First-principles data

Compound  Symmetry  Case  Functional  Remark  Result
ZrO<sub>2</sub>(-111) (monoclinic, clean surface)  -  O atom (bonded to H and C, and to Zr of the surface; donating an H bond to O) of intact adsorbed CF3COOH, θ = 0.75 nm⁻²  HSE06 ΔSCF on r²SCAN+rVV10 geometries  its lab check passed, but had no case like this; at best metastable, as a reacted form is lower; a bond of the surface opens  binding energy E<sub>b</sub> of the oxygen 1s level with respect to the vacuum level of the surface without adsorbates (calibrated to one measured line) 537.97 eV; XPS chemical shift of O 1s from the substrate component 2.79 eV
bond scission of adsorbed CHCHCCHCH that gives CHCHCCHC* and H* on rhodium (100)  -  -  harmonic transition-state theory on optB88-vdW//rev-vdW-DF2  the same calculation in rev-vdW-DF2 missed its lab check on barriers  log₁₀ of the forward rate constant k<sub>f</sub> (s⁻¹) at 200 °C 3.0; log₁₀ of the forward rate constant k<sub>f</sub> (s⁻¹) at 300 °C 4.8; log₁₀ of the forward rate constant k<sub>f</sub> (s⁻¹) at 400 °C 6.1; log10 of the reverse rate constant in s⁻¹ at 300 °C, per site at unit coverages 7.4
Aurivillius-phase SrBi2Ta2O9  Cmc21  interstitial Mn, with the pure elements as reservoirs  HSE06 hybrid DFT  a lower state may be missing; an unsure finite-size correction; a hybrid suits this metal reservoir poorly; not checked against measurements  defect formation energy at the valence band maximum (q = +7) -10.67 eV
low-density non-crystalline InGaZnO<sub>4</sub> (mass density 5.53 g/cm³)  -  O atom (bonded to 1 In, 1 Ga and 2 Zn; 3.89 Å from the defect) at interstitial H (charge +1; as a hydroxyl; nearest metals Ga at 2.3 Å, Zn at 2.3 Å, Zn at 2.7 Å, Ga at 2.8 Å and In at 3.0 Å)  r2SCAN meta-GGA  not checked against measurements; a learned potential made the glass; without the cell's charged background, about 0.2 eV higher per unit of positive charge; with the core hole its sign may differ  O 1s BE shift (initial state only) vs. mean O BE of the defect-free film 0.58 eV; initial-state O 1s core-level shift (CLS) from the same atom's binding energy in the pristine structure 0.50 eV
SiH<sub>2</sub>Cl<sub>2</sub>* dissociating into SiH<sub>2</sub>Cl* and Cl* on Ru/Si-terminated RuSi (CsCl type) (110) precovered with 3.1 PF<sub>3</sub> per square nanometre  -  supercell area of 0.97 nm²  harmonic transition-state theory on rev-vdW-DF2  this method missed its lab check on clean surfaces' barriers; it may split as it lands; the barrier may be too high, as the path starts above the reactants' lowest state  log₁₀ of the forward rate constant k<sub>f</sub> (s⁻¹) at 200 °C 4.1; log₁₀ of the forward rate constant k<sub>f</sub> (s⁻¹) at 300 °C 5.6; log₁₀ of the forward rate constant k<sub>f</sub> (s⁻¹) at 400 °C 6.6
aminated monoclinic HfO<sub>2</sub>(001) (bridging NH<sub>2</sub>: 3.8 nm⁻², bridging OH: 3.8 nm⁻²)  -  C atom (bonded to H and 2 C) of intact adsorbed acetylacetone (enol), θ = 0.95 nm⁻²  PBEsol ΔSCF on r²SCAN+rVV10 geometries  its lab check passed, but had no case like this; the surface is metastable, as it has a lower form; at best metastable, as a reacted form is lower  binding energy E<sub>b</sub> of the carbon 1s level with respect to the vacuum level of the surface without adsorbates (calibrated to one measured line) 289.89 eV
reaction Al(N(CH3)2)3* → Al(N(CH3)2)2* + N(CH3)2* on Al-terminated θ-CuAl2(001) precovered with 2.2 hfac per nm²  -  1.83 nm² cell, hfac: hexafluoroacetylacetonate  harmonic transition-state theory on r²SCAN+rVV10//rev-vdW-DF2  the same calculation in rev-vdW-DF2 missed its lab check on clean surfaces' barriers; the surface itself rearranges; the layer rearranges into a higher form than its reference, and a lower one may exist; the layer has a lower arrangement that the search missed; the search may have missed a lower arrangement of the layer; may be too fast, as any rise to the separated fragments isn't counted  log₁₀ of the forward rate constant k<sub>f</sub> (s⁻¹) at 200 °C -5.7; log₁₀ of the forward rate constant k<sub>f</sub> (s⁻¹) at 300 °C -2.5; log₁₀ of the forward rate constant k<sub>f</sub> (s⁻¹) at 400 °C -0.3
a shorted capacitor of polar (Pca21) Hf0.5Zr0.5O2 (001) between Mo(110) electrodes  -  8 cation planes thick, ordered alloy, bcc Mo strained to fit the film, abrupt single-domain model, polarization counted from cubic fluorite, with Al in place of the metal of the electrode's first plane at its top interface  LDA on r²SCAN+rVV10 geometries  not checked against measurements; an electrode reconstructed  ΔΦ<sub>Bn</sub> (mean of top and bottom interfaces, up minus down polarization) -0.29 eV; energy difference between polarization states (up minus down) 0.42 J m-2
diamond-cubic Ge  Fd-3m  substitutional manganese dopant (MnGe), at the measured lattice, charge -1, spin 2, about Cs symmetry, nucleus: Ge with 4 Ge at 2.43 to 2.45 Å, 4.04 Å from the atom with the most spin  HSE06 hybrid DFT  -  net spin within the atom's Voronoi cell 0.003 electrons; PAW-sphere s spin population of the atom 0.004 electrons; atomic p spin population ρ<sub>p</sub> (PAW sphere) 0.002 electrons; d-projected spin magnetization within the atom's PAW sphere -0.002 electrons
ZB InP  -  tin-phosphorus pair (SnIn–PIn), Cs-symmetric defect, net charge +1  PBEsol at r²SCAN's lattice  -  mean separation of the defect's phosphorus atom from 3 neighbouring phosphorus atoms in a cell of 64 lattice sites sampled at one k-point 2.267 angstrom
a shorted capacitor of polar (Pca21) Hf0.5Zr0.5O2 (001) between Ag(111) electrodes  -  8 cation planes thick, ordered alloy, fcc Ag strained to fit the film, abrupt single-domain model, polarization counted from cubic fluorite, polarized from bottom to top, with one O moved from the film's outermost layer into the electrode at the bottom interface, one per 79 Å², neutral cell, planes counted from the interface that the polarization points away from  r²SCAN+rVV10  not checked against measurements  local density of states at the Fermi energy in cation plane 1 0.038 per eV per cation; local density of states at the Fermi energy in cation plane 2 0.0022 per eV per cation; local density of states at the Fermi energy in cation plane 3 0.00018 per eV per cation; local density of states at the Fermi energy in cation plane 4 1.7e-05 per eV per cation; local density of states at the Fermi energy in cation plane 5 4.8e-05 per eV per cation; local density of states at the Fermi energy in cation plane 6 0.00054 per eV per cation
gas-phase silylation NbCp(CO)4 + SiH4 → Nb(SiH3)(CO)4 + CpH  -  -  PW6B95-D3(BJ)//ωB97X-D3(BJ)  not checked against measurements; an atom bridges the metal and another atom in the product  enthalpy of reaction at 298 K 253.6 kJ/mol
(01-12) FeF<sub>3</sub> at the fivefold site  -  reaction Fe(hfac)* + 2 F* → Fe vacancy + FeF2(hfac)(g) at a top Fe atom (originally bonded to 5 F), 1.33 nm² supercell  rev-vdW-DF2//r²SCAN+rVV10  not checked against measurements  desorption energy of the volatile etch product 3.70 eV
InAs:Ti (F-43m, N_Ti = 5.6×10²⁰ cm⁻³, 3.12% of In sites)  -  neutral dopant array, unrelaxed cell (undoped r2SCAN+rVV10 lattice), site symmetry -42m, SOC off  LAK on r²SCAN geometries  not checked against measurements; another form is close in energy, and other methods may prefer it  total magnetic moment per dopant 1 μ_B; local magnetic moment of Ti 0.85 μ_B; spin moment on the atoms adjacent to Ti -0.08 μ_B
gaseous ZnEt(OH)  -  name: ethyl(hydroxo)zinc  binary-encounter-Bethe (BEB) theory on G0W0 levels//ωB97X-D3(BJ)  this method missed its lab check  σ<sub>max</sub> (total electron-impact ionization) 11.0 Å²
Sb<sub>2</sub>Te<sub>3</sub>  -  PKA on the Te sublattice, tetradymite-type (R-3m), 3-fold Sb coordination of the PKA, 140 atoms, 0 K, r2SCAN+rVV10 lattice constants, PKA direction [0.09 0.91 -1 0.08] in four-index hexagonal notation, 16° from the nearest PKA→neighbour bond vector, passing 0.8 Å from the Sb atom 2.9 Å along its path, one run with E<sub>PKA</sub> = 17.2 eV  r²SCAN molecular dynamics  -  potential energy relative to the perfect crystal at 7.4 fs 0.40 eV; potential energy relative to the perfect crystal at 11.89 fs 1.31 eV; potential energy relative to the perfect crystal at 16.55 fs 3.17 eV; potential energy relative to the perfect crystal at 24.46 fs 7.60 eV; potential energy relative to the perfect crystal at 35.33 fs 6.35 eV; potential energy relative to the perfect crystal at 53.07 fs 5.97 eV
scission of the Si-N bond of SiF<sub>3</sub>-N(SiH<sub>3</sub>)<sub>2</sub> (a Si3N4 model cluster) by HF<sub>2</sub>⁻ in aqueous solution  -  no extra explicit H2O, [etchant] = 1 M, associative mechanism  r²SCAN-D4/SMD//B3LYP-D4  this method missed its lab check; the change with temperature is unreliable; with so few waters the barrier may be far off; ωB97M-V's Si-N barriers are far below those from measured etch rates  common logarithm of the transition-state theory (TST) rate per bond per second in 1 molar etchant at 80 °C 6.3
H<sub>3</sub>O⁺-mediated Si–N hydrolysis in the SiN_x cluster model Si(NHSiH<sub>3</sub>)(OH)<sub>2</sub>-NHSiH<sub>3</sub> in aqueous acid  -  3 added explicit waters, c(etchant) = 1 mol/L, along the associative path  ωB97M-V/SMD//B3LYP-D4  this method missed its lab check  ΔE<sub>elec</sub> of adduct IM4 relative to the isolated reactants -93.5 kJ/mol
GeH<sub>3</sub>-H + H<sub>2</sub>SO<sub>5</sub> reaction (Ge–H oxidation, aqueous)  -  3 extra waters included explicitly, relative to the preassociated etchant at 1 M, single-step oxidation path  ωB97M-V/C-PCM//B3LYP-D4  this method missed its lab check; the change with temperature is unreliable; B3LYP-D4 and ωB97M-V disagree, so the saddle may be misplaced; probably too high, as this functional overestimates saddles with a long O-O bond; ωB97M-V's barriers for Ge and SiGe are far above those from measured etch rates  log10 of the Eyring rate constant per bond (s⁻¹) at 80 °C and 1 M preassociated etchant -11.1; log10 of the Eyring rate constant per bond (s⁻¹) at 130 °C and 1 M preassociated etchant -8.9
Si<sub>3</sub>Ge:B (P-4m2, [B] = 1.9×10²⁰ cm⁻³, 0.521% of Si sites)  -  ordered alloy, periodic array of neutral dopants, site next to 4 Si, undoped r2SCAN lattice, site symmetry -42m, no SOC  r2SCAN meta-GGA  the same calculation in HSE06 missed its lab check; another form is close in energy, and other methods may prefer it  computed host band gap change from the same number of free holes alone (jellium countercharge, no dopant atoms) 0.004 eV; conductivity effective mass of the undoped host with an equal hole concentration in jellium 0.315 mₑ; unscreened ħω_p (undoped host, same hole concentration in jellium) 0.908 eV
Ga-Zn-O in the amorphous phase (Ga:Zn at. ratio 2:1)  -  Zn atom (bonded to 4 O; 3.41 Å from the defect) at an O vacancy holding one H (charge +1; as H on metal; the missing O was bonded to 3 Ga; nearest metals Ga at 1.6 Å, Ga at 2.7 Å, Ga at 3.2 Å, Ga at 3.4 Å and Zn at 3.4 Å)  r2SCAN meta-GGA  such values missed their lab check; a learned potential made the glass  ⁶⁷Zn quadrupolar coupling constant C_Q 21.2 MHz; asymmetry parameter of the nuclear quadrupole interaction 0.81
Co on Ru(0001)-supported pseudomorphic bilayer Re (one adatom)  -  -  DFT (PBEsol)  not checked against measurements; the added element's arrangement is assumed  E<sub>a</sub> for hopping along the fast-diffusion direction 0.355 eV
wurtzite Zn0.67Mg0.33O with La on 4.17% of the cation sites and compensating vacancies on 2.08% of the cation sites  -  stress-free, one quasi-random Zn29Mg16La2O48 cell  DFT-LDA  the same calculation in r2SCAN+rVV10 missed its lab check  ε<sub>∞</sub>,⊥ 3.99; high-frequency dielectric constant parallel to the c axis 4.08
wurtzite GaN  P6<sub>3</sub>mc  nitrogen-arsenic pair (N<sub>i</sub>–As<sub>N</sub>), spin-polarized, total moment 1 μB at charge state 0 and 0 μB at charge state -1  r2SCAN meta-GGA  the pair isn't bound at some charges; this method missed its lab check  ε(−/0) − E<sub>v</sub> 2.24 eV; E<sub>c</sub> − ε(−/0) 0.13 eV